DFT results

crystal & space group & system & theory & remark & result \\
\hline
SnGe2Si & I-42d & H in an interstitial position & r2SCAN, against HSE06's band edges & - & defect's donor level, below the conduction-band bottom 0.62 eV; defect's deepest level, from the nearer band edge 0.35 eV; defect's acceptor level, above the valence-band top 0.35 eV; formation energy of interstitial H⁺ at the valence-band top 1.68 eV \\
SmBi2O4Br & P4/mmm & Ni on Bi's site & r2SCAN, against HSE06's band edges & 4f levels left out & defect's donor level, below the conduction-band bottom 1.89 eV; defect's acceptor level, above the valence-band top 1.26 eV; defect's deepest level, from the nearer band edge 0.94 eV \\
Ag2CdSiTeS3 & Cm & Sn substitutional on Te & r2SCAN, against HSE06's band edges & - & defect's donor level, below the conduction-band bottom 1.14 eV; defect's acceptor level, above the valence-band top 1.27 eV; defect's deepest level, from the nearer band edge 0.36 eV; peak of the defect's emission 0.83 eV; defect's classical barrier to capture 0.54 eV \\
Cu2MgSnTe4 & I-42m & Ag in an interstitial position & a hydrogen-like model (on r2SCAN+rVV10's band mass) & a hydrogen-like estimate & defect's donor level, below the conduction-band bottom 0.03 eV; defect's deepest level, from the nearer band edge 0.03 eV \\
Sc4Hf3O12 & P-1 & Li in an interstitial position & r2SCAN, against HSE06's band edges & - & defect's donor level, below the conduction-band bottom 0.62 eV; defect's deepest level, from the nearer band edge 0.62 eV \\
Cd2GeSiP4 & I-4 & interstitial S & r2SCAN, against HSE06's band edges & - & defect's donor level, below the conduction-band bottom 1.81 eV; defect's deepest level, from the nearer band edge 0.28 eV \\
Bi24V2O41 & P222 & Ni substitutional on Bi & r2SCAN, against HSE06's band edges & - & defect's donor level, below the conduction-band bottom 2.28 eV; defect's acceptor level, above the valence-band top 0.98 eV; defect's deepest level, from the nearer band edge 0.98 eV \\
Ag2MgSiTe4 & I-42m & Sn on Te's site & r2SCAN+rVV10, against HSE06's band edges & - & defect's donor level, below the conduction-band bottom 1.39 eV; defect's acceptor level, above the valence-band top 1.36 eV; defect's deepest level, from the nearer band edge 0.07 eV \\
Ba2V2O7 & P-1 & Sb on V's site & r2SCAN, against HSE06's band edges & - & defect's donor level, below the conduction-band bottom 4.02 eV; defect's acceptor level, above the valence-band top 4.09 eV; defect's deepest level, from the nearer band edge 1.13 eV; peak of the defect's emission 2.46 eV; defect's classical barrier to capture 1.21 eV \\
calcium ferrite-type CaAl2O4 & Pnma & Al on the Ca site & r2SCAN, against HSE06's band edges & - & defect's donor level, below the conduction-band bottom 1.29 eV; defect's acceptor level, above the valence-band top 6.15 eV; defect's deepest level, from the nearer band edge 1.29 eV \\
MgHgSi2As4 & I-4 & H in an interstitial position & r2SCAN, against HSE06's band edges & - & defect's donor level, below the conduction-band bottom 0.45 eV; defect's deepest level, from the nearer band edge 0.45 eV; defect's acceptor level, above the valence-band top 1.03 eV; formation energy of interstitial H⁺ at the valence-band top 0.65 eV \\
SiSe2 & P21/c & Pb on Se's site & r2SCAN+rVV10, against HSE06's band edges & - & defect's donor level, below the conduction-band bottom 2.29 eV; defect's acceptor level, above the valence-band top 2.56 eV; defect's deepest level, from the nearer band edge 0.95 eV; peak of the defect's emission 1.57 eV; defect's classical barrier to capture 1.29 eV \\
y-YPS & - & C in an interstitial position & r2SCAN, against HSE06's band edges & - & defect's donor level, below the conduction-band bottom 3.90 eV; defect's acceptor level, above the valence-band top 4.43 eV; defect's deepest level, from the nearer band edge 3.17 eV \\
α-arsenic monosulfide & - & Si substitutional on As & r2SCAN+rVV10, against HSE06's band edges & - & defect's donor level, below the conduction-band bottom 2.01 eV; defect's acceptor level, above the valence-band top 1.02 eV; defect's deepest level, from the nearer band edge 1.02 eV; peak of the defect's emission 0.90 eV; defect's classical barrier to capture 0.61 eV \\
wurtzite-stannite Ag2HgSnS4 & - & Cu in an interstitial position & a hydrogen-like model (on r2SCAN+rVV10's band mass) & a hydrogen-like estimate & defect's donor level, below the conduction-band bottom 0.01 eV; defect's deepest level, from the nearer band edge 0.01 eV \\
Ag2CdSiSe3S & Cm & Ni substitutional on Si & r2SCAN+rVV10, against HSE06's band edges & - & defect's donor level, below the conduction-band bottom 1.49 eV; defect's acceptor level, above the valence-band top 0.55 eV; defect's deepest level, from the nearer band edge 0.55 eV; peak of the defect's emission 0.87 eV; defect's classical barrier to capture 2.09 eV \\
BaAlBO4 & Cm & vanadium substitutional on Al & r2SCAN, against HSE06's band edges & - & defect's donor level, below the conduction-band bottom 2.77 eV; defect's acceptor level, above the valence-band top 4.97 eV; defect's deepest level, from the nearer band edge 2.77 eV \\
tungstia (WO3) & Pbcm & Sn substitutional on W & r2SCAN, against HSE06's band edges & - & defect's donor level, below the conduction-band bottom 1.81 eV; defect's acceptor level, above the valence-band top 1.09 eV; defect's deepest level, from the nearer band edge 1.09 eV; peak of the defect's emission 0.98 eV; defect's classical barrier to capture 0.20 eV \\
ZnSnAsP & I212121 & interstitial H & r2SCAN, against HSE06's band edges & - & defect's donor level, below the conduction-band bottom 0.17 eV; defect's deepest level, from the nearer band edge 0.17 eV; defect's acceptor level, above the valence-band top 0.97 eV; formation energy of interstitial H⁺ at the valence-band top 0.85 eV \\
Ba2Si5N8 & Pmn2_1 & Li in an interstitial position & a hydrogen-like model (on r2SCAN's band mass) & a hydrogen-like estimate & defect's donor level, below the conduction-band bottom 0.19 eV; defect's deepest level, from the nearer band edge 0.19 eV \\
MgZrO3 & R3c & Ti on Zr's site & r2SCAN, against HSE06's band edges & - & defect's donor level, below the conduction-band bottom 5.49 eV; defect's acceptor level, above the valence-band top 5.02 eV; defect's deepest level, from the nearer band edge 1.43 eV \\
Sb4Se3S3 & Pmc2_1 & Fe substitutional on Sb & r2SCAN+rVV10, against HSE06's band edges & - & defect's donor level, below the conduction-band bottom 1.38 eV; defect's acceptor level, above the valence-band top 0.98 eV; defect's deepest level, from the nearer band edge 0.52 eV; peak of the defect's emission 0.73 eV \\
Zn2TaN3 & Cmc21 & interstitial Fe & r2SCAN, against HSE06's band edges & - & defect's donor level, below the conduction-band bottom 1.00 eV; defect's acceptor level, above the valence-band top 3.31 eV; defect's deepest level, from the nearer band edge 1.72 eV \\
Mg2TeSe & R3m & Cu substitutional on Mg & r2SCAN+rVV10, against HSE06's band edges & - & defect's donor level, below the conduction-band bottom 2.50 eV; defect's acceptor level, above the valence-band top 1.12 eV; defect's deepest level, from the nearer band edge 1.12 eV; peak of the defect's emission 1.27 eV; defect's classical barrier to capture 1.62 eV \\